Relaxed structures from a DFT study of interstitial H near the interface of Hf0.5Zr0.5O2/SiO2 on Si(001)

They can include metastable forms and reference structures, such as a clean host or a free molecule. Learned potentials proposed many of the starting structures, and made any amorphous part.

A periodic cell (H5Hf17O130Si122Zr16, net moment 1 μB), relaxed in HSE06:
290
Lattice="10.8885 0 0 0 10.8885 0 1.0861 -0.355 38.0228" pbc="T T T"
O 2.863 2.718 0.167
O 8.328 8.109 0.225
Si 4.039 3.843 0.3
Si 9.472 9.261 0.276
Si 1.603 1.72 0.429
Si 2.017 7.05 0.385
Si 4.115 9.388 0.443
Si 7.212 6.968 0.511
Si 7.517 1.794 0.588
Si 9.184 3.567 0.633
Si 2.836 0.049 1.636
Si 0.252 8.142 1.555
Si 8.492 0.012 1.726
Si 5.68 2.776 1.67
Si 3.035 5.457 1.727
Si 8.315 5.381 1.815
Si 5.644 8.188 1.76
Si 0.111 2.754 1.865
Si 4.28 1.376 2.994
Si 9.794 6.791 3.009
Si 1.537 9.525 3.012
Si 1.569 4.153 3.08
Si 4.35 6.795 3.139
Si 7.044 9.568 3.061
Si 9.792 1.286 3.205
Si 6.932 4.1 3.172
Si 5.639 0.023 4.395
Si 2.937 2.737 4.389
Si 8.357 2.702 4.446
Si 0.223 5.485 4.449
Si 2.921 8.184 4.395
Si 8.414 8.162 4.381
Si 5.652 5.462 4.548
Si 0.266 10.83 4.506
Si 1.617 1.366 5.798
Si 6.99 1.361 5.791
Si 4.258 4.078 5.816
Si 9.74 4.087 5.782
Si 1.576 6.842 5.791
Si 7.067 6.833 5.816
Si 4.293 9.539 5.773
Si 9.744 9.493 5.808
Si 8.371 -0.003 7.12
Si 0.222 2.722 7.135
Si 5.646 2.727 7.15
Si 2.916 5.471 7.144
Si 5.67 8.19 7.146
Si 2.963 0.014 7.173
Si 8.402 5.445 7.173
Si 0.215 8.155 7.175
Si 4.327 1.377 8.54
Si 9.727 1.359 8.483
Si 1.566 4.108 8.493
Si 7.008 4.08 8.51
Si 4.299 6.811 8.5
Si 9.753 6.803 8.548
Si 1.578 9.526 8.512
Si 7.035 9.549 8.509
Si 11.064 -0.022 9.839
Si 2.957 2.783 9.841
Si 5.71 0.024 9.886
Si 8.362 2.704 9.862
Si 5.652 5.447 9.865
Si 11.106 5.431 9.891
Si 2.958 8.18 9.872
Si 8.376 8.183 9.879
Si 1.566 1.381 11.084
Si 9.695 4.078 11.213
Si 1.593 6.808 11.224
Si 6.991 6.827 11.216
Si 4.357 9.542 11.214
Si 7.057 1.354 11.306
Si 4.317 4.106 11.273
Si 9.715 9.535 11.276
Si 2.962 0.094 12.423
Si 11.073 2.65 12.458
Si 5.688 2.734 12.643
Si 2.971 5.512 12.621
Si 8.342 5.477 12.563
Si 5.687 8.186 12.636
Si 11.114 8.166 12.579
Si 8.356 -0.049 12.732
Si 1.537 4.035 13.733
Si 1.679 9.581 13.722
Si 4.304 1.323 13.924
Si 9.728 6.822 13.932
Si 9.811 1.326 13.965
Si 6.987 4.163 14
Si 4.246 6.945 14.054
Si 7.005 9.476 14.167
Si 2.662 2.514 15.076
Si 10.921 5.18 15.065
Si 8.676 2.999 15.156
Si 3.269 8.799 15.236
Si 5.097 10.409 15.236
Si 5.845 5.792 15.329
Si 8.248 7.85 15.477
O 1.707 1.289 15.577
O 9.813 4.09 15.653
O 7.066 6.772 15.786
Si 11.095 0.748 15.887
H 0.806 5.802 16.162
O 3.044 3.342 16.423
O 8.07 2.26 16.485
O 11.272 10.135 16.498
H 5.377 -0.049 16.635
O 5.126 5.404 16.738
O 2.554 8.617 16.728
H 10.544 1.552 16.997
O 8.928 8.113 16.96
Si 1.332 9.325 17.543
Si 7.826 2.735 18.011
Si 2.568 3.407 17.966
O 6.431 3.55 17.988
O 10.018 5.929 17.998
O 1.045 3.999 18.075
Si 5.288 4.672 18.158
Si 9.801 7.52 18.204
O 11.257 8.227 18.235
O 9.197 3.494 18.476
O 2.636 1.925 18.584
O 3.792 4.244 18.649
Si 10.476 4.507 18.639
O 1.972 10.279 18.685
O 7.482 1.494 18.96
O 5.906 5.609 19.326
Si 2.057 0.77 19.536
O 9.034 7.773 19.639
O 11.437 1.247 19.917
O 6.643 10.103 19.997
O 10.695 4.737 20.214
Si 7.517 0.569 20.272
O 9.106 0.262 20.488
Si 6.365 5.228 20.835
O 2.929 0.611 20.879
Si 10.375 1.033 21.089
O 7.814 4.585 21.107
Si 9.207 8.015 21.238
Hf 5.995 8.823 21.328
O 5.279 4.189 21.478
O 6.356 6.696 21.538
O 10.382 8.967 21.616
O 7.051 1.246 21.653
O 3.257 5.787 21.72
Zr 9.714 4.486 21.841
O 10.028 2.425 21.915
O 4.15 8.262 21.941
O 7.861 8.595 22.044
O 9.329 6.612 22.095
O 2.853 3.176 22.205
Si 3.89 4.394 22.242
O 1.559 7.715 22.202
O 11.026 0.297 22.379
Si 3.024 7.211 22.428
O 5.431 10.277 22.618
Hf 3.131 1.069 22.793
O 11.279 4.806 23.184
Zr 0.696 9.25 23.163
O 2.59 9.996 23.31
Zr 7.584 6.66 23.369
Hf 6.581 0.882 23.556
O 4.878 1.942 23.602
O 1.587 1.845 23.757
O 3.843 4.616 23.898
O 6.465 5.041 23.873
Hf 10.434 1.572 23.983
O 8.407 2.002 24.033
O 8.852 4.898 23.974
O 3.347 7.226 24.097
O 5.88 7.632 24.107
Hf 1.844 3.85 24.22
Zr 4.443 9.224 24.173
O 11.47 7.852 24.721
O 10.632 -0.228 24.797
Zr 10.426 6.045 24.781
O 8.725 7.467 24.834
O 6.24 10.189 24.936
Hf 5.038 5.945 25.043
O 3.708 0.342 25.129
Zr 7.505 3.64 25.073
O 11.001 3.085 25.308
O 1.386 5.5 25.495
O 6.569 1.713 25.558
Zr 4.534 2.213 25.766
O 2.703 3.029 25.946
O 5.582 4.042 25.985
Hf 2.149 7.336 26.07
O 3.702 8.788 26.081
O 6.704 6.287 26.38
O 3.758 6.06 26.571
O 8.626 9.769 26.584
O 9.79 6.014 26.659
Zr 6.832 -0.235 26.808
Hf 8.306 7.595 26.842
Hf 10.537 10.458 26.845
O 1.467 0.795 26.928
O 1.272 9.137 26.937
O 7.986 3.763 26.971
Zr 3.026 10.486 26.974
O 9.942 1.484 27.123
Hf 0.93 2.733 27.213
O 4.711 0.912 27.398
O 6.527 8.822 27.625
Zr 6.5 4.94 27.953
O 1.895 6.888 28.11
O 9.965 7.931 28.105
O 7.273 1.16 28.229
O 10.39 3.936 28.264
O 2.248 3.776 28.391
Hf 8.876 2.522 28.459
O 4.914 3.68 28.52
Zr 3.356 5.486 28.563
O 8.027 6.186 28.606
Hf 9.96 5.878 28.82
O 5.207 6.419 28.914
O 10.617 10.342 28.934
O 2.773 9.715 28.956
Zr 11.71 8.526 29.056
Zr 5.607 1.9 29.266
O 0.914 1.879 29.442
O 7.298 3.476 29.481
Hf 5.78 8.348 29.462
O 5.408 10.477 29.702
O 3.74 1.513 29.963
O 11.069 6.945 30.195
O 9.251 1.877 30.341
Hf 2.358 2.971 30.282
O 2.901 5.102 30.448
O 7.383 8.224 30.462
Hf 3.616 10.373 30.594
Zr 10.885 0.496 30.66
O 9.554 4.663 30.829
O 4.431 8.491 30.978
O 0.896 9.368 30.97
O 5.849 2.513 31.331
Zr 7.923 3.257 31.488
O 1.973 0.86 31.681
O 1.064 3.694 31.736
Si 10.589 4.506 32.048
Si 7.724 8.427 32.024
O 3.511 3.386 32.145
O 7.089 4.952 32.179
Hf 11.171 7.871 32.228
O 2.412 7.22 32.341
O 9.184 7.871 32.28
O 9.89 0.129 32.375
O 7.481 9.974 32.398
Si 4.835 2.607 32.603
Zr 2.523 5.191 32.555
O 7.818 1.725 32.721
O 11.241 5.823 32.7
O 3.227 9.851 32.774
O 6.528 7.615 32.856
Si 8.418 0.266 33.019
O 4.269 1.128 32.98
O 4.757 5.974 33.05
Hf 4.074 7.966 33.039
Si 2.76 0.484 33.074
O 9.794 3.604 33.171
Si 6.402 5.966 33.196
O 5.433 3.32 33.942
O 11.197 8.718 34.022
O 1.938 0.789 34.395
O 2.453 5.241 34.508
O 8.264 0.082 34.639
O 7.209 5.857 34.607
Si 10.005 3.445 34.828
O 3.433 7.65 34.901
O 11.527 2.886 35.18
O 8.814 2.511 35.347
O 9.28 7.465 35.347
O 3.496 2.536 35.43
O 9.647 4.912 35.389
Si 1.97 1.949 35.538
Si 5.12 2.8 35.47
Si 2.467 6.492 35.533
Si 10.769 8.148 35.459
O 6.217 1.585 35.612
Si 8.503 6.065 35.577
Si 7.826 1.257 35.656
O 11.849 7.007 35.83
O 5.443 3.799 36.719
O 10.813 9.227 36.703
O 1.887 1.255 37
O 2.897 5.92 36.992
O 7.881 6.004 37.074
O 8.166 0.806 37.158
H 10.745 3.629 37.322
H 5.849 9.606 37.256
O 4.116 7.905 37.994

A periodic cell (H9Hf34O260Si244Zr32, charge +1), relaxed in HSE06:
579
Lattice="10.8885 10.8885 0 -10.8885 10.8885 0 1.0861 -0.355 38.0228" pbc="T T T"
O -2.562 8.114 0.229
O -8.03 13.614 0.173
O 2.858 13.616 0.171
O -2.56 19.003 0.23
Si -1.419 9.267 0.27
Si -6.853 14.738 0.295
Si 4.035 14.739 0.294
Si -1.418 20.156 0.271
Si 1.599 1.726 0.425
Si 2.015 7.055 0.38
Si -6.777 9.396 0.445
Si 4.114 9.394 0.441
Si 1.599 12.616 0.424
Si 2.014 17.946 0.381
Si -3.678 6.971 0.505
Si -3.677 17.86 0.506
Si -1.705 3.575 0.628
Si -3.377 12.687 0.585
Si 7.512 12.686 0.585
Si -1.705 14.465 0.629
Si 0.251 8.149 1.553
Si -8.058 10.947 1.639
Si 2.834 10.946 1.633
Si 0.251 19.039 1.558
Si 3.031 5.461 1.725
Si -2.401 10.906 1.722
Si 8.488 10.906 1.724
Si -5.212 13.671 1.671
Si 5.677 13.672 1.669
Si 3.032 16.351 1.725
Si -2.573 5.387 1.814
Si -5.247 8.193 1.757
Si 5.643 8.193 1.757
Si -2.572 16.276 1.816
Si 0.107 2.762 1.864
Si 0.107 13.651 1.862
Si -1.095 6.797 3.003
Si -9.359 9.537 3.015
Si 1.532 9.536 3.005
Si -6.612 12.271 2.992
Si 4.276 12.271 2.988
Si -1.095 17.686 3.007
Si 1.565 4.16 3.075
Si -6.543 6.802 3.134
Si 4.346 6.802 3.134
Si -3.849 9.574 3.055
Si 7.04 9.573 3.056
Si 1.564 15.049 3.074
Si -1.101 1.295 3.202
Si -3.961 4.11 3.168
Si -1.101 12.183 3.199
Si -3.961 14.999 3.17
Si -2.536 2.712 4.445
Si 0.217 5.491 4.446
Si -7.971 8.193 4.395
Si -2.478 8.168 4.377
Si 2.916 8.194 4.391
Si -5.253 10.918 4.392
Si 5.635 10.92 4.391
Si -7.956 13.633 4.389
Si -2.535 13.599 4.444
Si 2.933 13.633 4.385
Si 0.219 16.38 4.448
Si -2.478 19.057 4.381
Si -5.242 5.471 4.545
Si 5.646 5.471 4.547
Si -10.631 10.842 4.512
Si 0.261 10.839 4.501
Si -1.152 4.097 5.779
Si 4.256 4.086 5.814
Si -3.827 6.841 5.81
Si 1.572 6.849 5.784
Si -6.597 9.547 5.769
Si -1.148 9.502 5.801
Si 4.289 9.548 5.765
Si -9.276 12.267 5.8
Si -3.902 12.256 5.787
Si 1.609 12.265 5.792
Si 6.984 12.257 5.787
Si -1.152 14.984 5.779
Si 4.254 14.974 5.812
Si -3.827 17.728 5.813
Si 1.574 17.736 5.788
Si -1.154 20.389 5.811
Si 0.216 2.738 7.142
Si 2.911 5.479 7.143
Si -5.222 8.196 7.146
Si 5.663 8.199 7.144
Si -2.522 10.889 7.12
Si 8.358 10.894 7.129
Si -5.245 13.621 7.149
Si 0.218 13.622 7.138
Si 5.642 13.624 7.147
Si 2.915 16.365 7.146
Si -2.493 5.454 7.17
Si 0.209 8.162 7.169
Si -7.929 10.91 7.169
Si 2.956 10.913 7.163
Si -2.49 16.341 7.172
Si 0.214 19.051 7.173
Si -1.166 1.367 8.481
Si -3.884 4.089 8.504
Si 1.565 4.128 8.504
Si -6.589 6.815 8.499
Si -1.144 6.816 8.542
Si 4.3 6.814 8.495
Si -9.31 9.533 8.505
Si 1.572 9.537 8.498
Si -3.858 9.555 8.511
Si 7.017 9.553 8.519
Si -6.566 12.271 8.534
Si -1.172 12.259 8.479
Si 4.314 12.276 8.53
Si -3.883 14.974 8.506
Si 1.562 15.009 8.499
Si -1.137 17.699 8.542
Si 2.953 2.787 9.842
Si 0.169 10.872 9.829
Si 11.066 10.875 9.834
Si 2.96 13.683 9.847
Si -5.235 5.452 9.87
Si 0.201 5.455 9.901
Si 5.652 5.452 9.866
Si -7.929 8.187 9.867
Si -2.523 8.18 9.888
Si 2.952 8.191 9.861
Si 8.377 8.189 9.878
Si -5.185 10.918 9.887
Si 5.684 10.932 9.894
Si -2.534 13.601 9.868
Si 8.357 13.603 9.856
Si 0.216 16.336 9.898
Si 1.567 1.383 11.083
Si 1.548 12.283 11.069
Si -1.201 4.087 11.211
Si -3.899 6.823 11.233
Si 1.605 6.833 11.229
Si 7.002 6.825 11.209
Si -6.529 9.54 11.209
Si 4.351 9.518 11.222
Si -1.196 14.977 11.209
Si 1.594 17.714 11.227
Si 4.318 4.107 11.269
Si 9.718 9.543 11.268
Si -1.192 9.561 11.268
Si -3.849 12.254 11.307
Si 7.043 12.255 11.294
Si 4.323 15.001 11.284
Si 0.179 2.657 12.443
Si -7.916 10.979 12.413
Si 2.96 11.032 12.432
Si 0.185 13.553 12.458
Si -2.551 5.466 12.583
Si 2.967 5.511 12.614
Si -5.205 8.187 12.645
Si 0.17 8.175 12.602
Si 5.712 8.186 12.637
Si -2.544 16.368 12.573
Si 2.976 16.415 12.619
Si 0.23 19.069 12.586
Si -2.555 10.848 12.734
Si 8.349 10.858 12.7
Si -5.218 13.623 12.664
Si 5.705 13.634 12.66
Si 1.847 9.425 13.633
Si 1.535 4.042 13.722
Si 1.544 14.942 13.722
Si -9.215 9.611 13.754
Si -6.607 12.207 13.942
Si -1.077 12.208 13.941
Si 4.32 12.222 13.943
Si 9.794 12.217 13.941
Si -1.151 17.713 13.934
Si -1.169 6.802 13.965
Si 4.284 6.913 14.022
Si -3.887 15.037 14.003
Si 7.02 15.023 14.047
Si -6.63 6.932 14.066
Si -3.889 9.478 14.172
Si 7.033 9.483 14.155
Si 2.628 2.522 15.086
Si 0.056 5.173 15.088
Si 2.652 13.418 15.067
Si 0.043 16.072 15.071
Si 0.567 0.187 15.176
Si -2.161 2.967 15.205
Si -7.608 8.785 15.234
Si -5.79 10.411 15.249
Si 5.145 10.421 15.244
Si -2.195 13.879 15.167
Si -5.035 5.776 15.337
Si 5.868 5.771 15.339
Si 3.375 8.754 15.272
Si -2.652 7.853 15.489
Si 8.258 7.851 15.48
O 1.679 12.187 15.517
O 1.566 1.4 15.608
O -1.053 14.966 15.647
O -1.04 4.08 15.678
O -3.825 6.77 15.793
O 7.068 6.779 15.775
Si 0.209 11.587 15.848
H 0.841 5.807 16.168
H 0.82 16.691 16.164
O 0.499 10.035 16.286
O 3.044 3.334 16.425
O 3.029 14.225 16.42
O -2.789 13.133 16.491
O 8.164 13.09 16.529
H -5.506 10.84 16.647
H 5.411 10.845 16.647
O 0.326 21.145 16.574
O 5.128 5.411 16.737
O 2.606 8.555 16.722
O 5.114 16.297 16.737
O 2.5 19.555 16.699
O -1.968 8.124 16.963
H -0.348 12.265 17.034
O -1.969 19.007 16.96
Si 1.357 9.297 17.478
Si 1.298 20.267 17.553
O 6.458 14.439 17.908
Si 2.57 3.401 17.973
O -0.858 5.933 17.988
Si -3.054 13.627 18.014
Si 7.848 13.617 18.029
Si 2.569 14.299 17.971
O -4.451 14.437 17.953
O -0.858 16.833 17.992
O 1.049 3.999 18.077
O 1.05 14.9 18.075
Si 5.307 15.544 18.147
Si 5.293 4.667 18.158
Si -1.086 7.521 18.201
O 0.366 8.242 18.181
Si -1.094 18.422 18.212
O 0.346 19.153 18.232
O -1.682 3.502 18.499
O -1.685 14.397 18.464
O 3.797 4.245 18.641
O 1.948 10.306 18.588
O -8.238 12.814 18.596
O 2.624 12.814 18.574
O 3.814 15.111 18.641
Si -0.408 15.411 18.645
Si -0.402 4.515 18.653
O -8.907 10.282 18.703
O -3.402 12.392 18.965
O 7.453 12.408 18.993
O -4.952 5.578 19.314
O 5.92 5.597 19.322
Si 2.04 11.649 19.511
O -1.837 7.779 19.633
Si -8.828 11.665 19.551
O -1.867 18.661 19.64
O 0.551 1.258 19.919
O 0.53 12.112 19.893
O -4.255 10.108 19.992
O 6.642 10.102 20.002
O -0.18 4.762 20.221
O -0.193 15.638 20.216
Si -3.378 11.458 20.276
Si 7.518 11.454 20.285
O -1.791 11.142 20.487
O 9.11 11.157 20.471
Si -4.513 5.222 20.837
O 2.909 11.466 20.849
Si -4.518 16.114 20.839
O -7.959 11.502 20.892
Si -0.514 1.037 21.088
O -3.066 4.578 21.111
Si -0.519 11.914 21.084
O -3.072 15.463 21.101
Si -1.678 8.019 21.238
Si -1.685 18.905 21.241
Hf -4.896 8.826 21.33
Hf 5.994 8.824 21.341
O -4.527 6.697 21.524
O 6.364 6.697 21.532
O -5.611 15.08 21.476
O 5.283 15.075 21.471
O -0.501 8.97 21.608
O -0.502 19.852 21.604
O 3.254 5.784 21.72
O -3.842 12.137 21.654
O 7.062 12.122 21.671
O 3.259 16.671 21.712
Zr -1.167 4.489 21.849
Zr -1.176 15.373 21.848
O -0.861 2.429 21.913
O -6.739 8.258 21.932
O 4.147 8.257 21.921
O -0.859 13.312 21.899
O -3.026 8.6 22.036
O -1.56 6.615 22.09
O 7.864 8.6 22.052
O -1.563 17.499 22.092
O 2.856 3.174 22.212
Si 3.891 4.394 22.246
O 1.558 7.714 22.198
O 2.862 14.053 22.178
Si 3.891 15.276 22.232
O 1.559 18.598 22.199
Si 3.024 7.211 22.424
O 0.141 11.186 22.372
O 11.016 11.183 22.378
Si 3.025 18.095 22.423
O -5.46 10.279 22.619
O 5.416 10.282 22.621
Hf -7.753 11.956 22.809
Hf 3.132 11.952 22.768
O 0.395 4.81 23.186
Zr 0.697 9.248 23.163
O 0.393 15.689 23.181
Zr 0.696 20.135 23.16
O -8.3 9.99 23.31
O 2.59 9.998 23.303
Zr -3.303 6.662 23.368
Zr -3.303 17.554 23.374
Hf -4.306 11.77 23.561
Hf 6.578 11.765 23.569
O -6.003 12.836 23.607
O 4.871 12.823 23.599
O 1.596 12.73 23.746
O 1.584 1.843 23.758
O 3.844 4.621 23.9
O -4.422 5.041 23.865
O 3.841 15.495 23.888
O -4.42 15.934 23.87
Hf -0.456 1.569 23.987
O -2.034 4.899 23.969
Hf -0.449 12.459 23.979
O -2.477 12.89 24.027
O 8.407 12.891 24.038
O -2.033 15.785 23.969
O 3.348 7.233 24.093
O -5.009 7.632 24.097
O 5.878 7.638 24.097
O 3.35 18.109 24.091
Hf 1.846 3.849 24.224
Zr -6.447 9.222 24.172
Zr 4.436 9.229 24.182
Hf 1.846 14.735 24.219
O 0.582 7.851 24.72
O 0.584 18.737 24.717
Zr -0.462 6.044 24.785
O -2.163 7.466 24.831
O -0.253 10.66 24.793
O 10.633 10.657 24.797
Zr -0.46 16.931 24.783
O -2.16 18.356 24.835
O -4.65 10.188 24.937
O 6.241 10.183 24.94
Hf 5.04 5.949 25.041
Hf 5.037 16.829 25.037
O -7.181 11.234 25.119
O 3.711 11.219 25.132
Zr -3.382 14.528 25.071
Zr 7.504 14.528 25.071
O 0.113 3.087 25.308
O 0.117 13.968 25.303
O 1.386 5.5 25.498
O 1.388 16.385 25.492
O -4.313 12.6 25.559
O 6.565 12.6 25.559
Zr -6.35 13.104 25.77
Zr 4.529 13.097 25.762
O 2.706 3.027 25.946
O 2.701 13.917 25.945
O -5.303 14.932 25.98
O 5.579 14.928 25.976
Hf 2.149 7.334 26.072
O -7.188 8.788 26.076
O 3.703 8.784 26.087
Hf 2.15 18.222 26.068
O -4.185 6.285 26.373
O 6.705 6.288 26.376
O 3.759 6.059 26.569
O -2.261 9.768 26.581
O 8.626 9.769 26.586
O 3.76 16.947 26.567
O -1.101 6.013 26.659
O -1.096 16.901 26.658
Hf -2.584 7.595 26.841
Hf 8.307 7.595 26.844
Hf -0.352 10.458 26.843
Hf 10.536 10.457 26.844
Zr 6.83 10.65 26.814
Zr -4.056 10.652 26.809
O 1.466 0.794 26.926
O 1.271 9.136 26.937
O 1.467 11.682 26.927
O 1.272 20.024 26.934
O -2.905 3.763 26.968
Zr -7.864 10.486 26.971
Zr 3.025 10.484 26.98
O -2.901 14.652 26.967
O -0.947 1.484 27.121
O -0.946 12.373 27.121
Hf 0.929 2.732 27.214
Hf 0.93 13.62 27.215
O -6.177 11.795 27.394
O 4.708 11.803 27.398
O -4.359 8.819 27.624
O 6.529 8.816 27.626
Zr -4.391 4.942 27.949
Zr -4.389 15.828 27.949
O 1.897 6.888 28.111
O -0.926 7.929 28.105
O 1.896 17.775 28.107
O -0.923 18.818 28.105
O -3.616 12.047 28.229
O 7.272 12.047 28.229
O -0.5 3.936 28.264
O -0.499 14.823 28.264
O 2.247 3.776 28.391
O 2.248 14.663 28.391
Hf -2.013 13.409 28.457
Hf 8.875 13.41 28.457
O -5.974 14.563 28.51
O 4.913 14.57 28.515
Zr 3.356 5.485 28.561
O -2.865 6.187 28.603
Zr 3.356 16.374 28.561
O -2.861 17.074 28.603
Hf -0.933 5.877 28.822
Hf -0.929 16.765 28.822
O -5.683 6.419 28.911
O 5.207 6.415 28.913
O -0.274 10.342 28.931
O 10.617 10.341 28.933
O -8.115 9.715 28.95
O 2.769 9.715 28.959
Zr 0.819 8.525 29.055
Zr 0.823 19.414 29.053
Zr -5.281 12.787 29.265
Zr 5.606 12.792 29.262
O 0.913 1.878 29.44
O 0.914 12.767 29.44
Hf -5.108 8.347 29.462
Hf 5.782 8.343 29.463
O -3.591 14.365 29.479
O 7.296 14.365 29.478
O -5.482 10.476 29.699
O 5.407 10.472 29.695
O -7.149 12.4 29.962
O 3.741 12.401 29.965
O 0.179 6.944 30.196
O 0.182 17.834 30.195
Hf 2.357 2.97 30.281
O -1.638 12.767 30.341
O 9.25 12.767 30.34
Hf 2.357 13.859 30.281
O 2.903 5.101 30.447
O 2.901 15.991 30.446
O -3.506 8.225 30.463
O 7.384 8.223 30.462
Hf -7.275 10.372 30.59
Hf 3.619 10.372 30.593
Zr -0.005 11.384 30.659
Zr 10.884 11.385 30.658
O -1.337 4.664 30.83
O -1.335 15.554 30.829
O -6.46 8.491 30.976
O 4.431 8.49 30.979
O 0.889 9.368 30.969
O 0.899 20.258 30.967
O -5.04 13.403 31.329
O 5.849 13.402 31.329
Zr -2.967 14.146 31.485
Zr 7.92 14.145 31.485
O 1.972 0.863 31.68
O 1.062 3.696 31.733
O 1.971 11.75 31.68
O 1.063 14.584 31.735
Si -0.301 4.507 32.047
Si -3.167 8.429 32.025
Si 7.724 8.428 32.024
Si -0.3 15.397 32.047
O 3.508 3.386 32.146
O 3.509 14.275 32.145
O -3.801 4.952 32.178
Hf 0.278 7.871 32.225
O -3.799 15.841 32.179
Hf 0.283 18.761 32.224
O 2.41 7.221 32.34
O -1.708 7.87 32.284
O 2.412 18.11 32.341
O -1.704 18.761 32.282
O -3.41 9.975 32.401
O 7.479 9.975 32.399
O -1.001 11.02 32.375
O 9.889 11.018 32.374
Zr 2.52 5.192 32.551
Si -6.055 13.497 32.602
Si 4.834 13.496 32.6
Zr 2.522 16.081 32.552
O 0.351 5.823 32.701
O -3.072 12.617 32.722
O 7.817 12.616 32.722
O 0.352 16.713 32.7
O -7.661 9.853 32.772
O 3.226 9.852 32.773
O -4.364 7.616 32.855
O 6.528 7.616 32.856
Hf -6.814 7.969 33.036
Hf 4.073 7.967 33.036
Si -2.472 11.156 33.018
Si 8.417 11.155 33.017
O -6.62 12.019 32.983
O 4.267 12.018 32.981
O 4.754 16.863 33.049
O 4.756 5.975 33.05
Si -8.128 11.374 33.072
Si 2.758 11.374 33.072
O -1.094 3.604 33.172
Si -4.489 5.967 33.193
Si 6.401 5.968 33.194
O -1.094 14.494 33.172
O -5.457 14.213 33.94
O 5.432 14.21 33.939
O 0.308 8.72 34.021
O 0.309 19.609 34.02
O 1.938 0.791 34.394
O 1.937 11.68 34.393
O 2.45 5.242 34.508
O 2.451 16.131 34.509
O -3.682 5.858 34.606
O -2.625 10.974 34.64
O 8.264 10.973 34.639
O -3.681 16.747 34.607
Si -0.884 3.447 34.826
Si -0.884 14.336 34.826
O 3.431 7.653 34.901
O 3.433 18.542 34.901
O 0.637 2.889 35.183
O 0.637 13.778 35.183
O -1.61 7.468 35.349
O -1.61 18.358 35.35
O 3.495 2.54 35.434
O -1.243 4.914 35.39
O -2.074 13.403 35.352
O 3.495 13.427 35.433
O 8.815 13.402 35.352
O -1.241 15.804 35.389
Si 1.969 1.951 35.535
Si 2.464 6.495 35.529
Si -0.121 8.15 35.455
Si 1.969 12.84 35.534
Si -5.77 13.691 35.466
Si 5.119 13.691 35.466
Si 2.466 17.384 35.529
Si -0.12 19.04 35.455
Si -2.387 6.067 35.573
O -4.674 12.479 35.613
O 6.215 12.478 35.613
Si -2.385 16.956 35.573
Si -3.064 12.15 35.653
Si 7.825 12.148 35.654
O 0.959 7.01 35.832
O 0.96 17.9 35.832
O -0.078 9.23 36.701
O -5.449 14.691 36.718
O 5.44 14.691 36.716
O -0.077 20.119 36.702
O 1.886 1.257 36.999
O 2.894 5.924 36.992
O 1.886 12.146 36.998
O 2.894 16.815 36.993
O -3.009 6.007 37.073
O -3.007 16.895 37.074
O -2.73 11.699 37.159
O 8.16 11.697 37.159
H -0.139 3.646 37.323
H -5.045 9.621 37.261
H 5.848 9.613 37.255
H -0.141 14.538 37.323
O -6.776 7.914 37.996
O 4.114 7.911 37.995
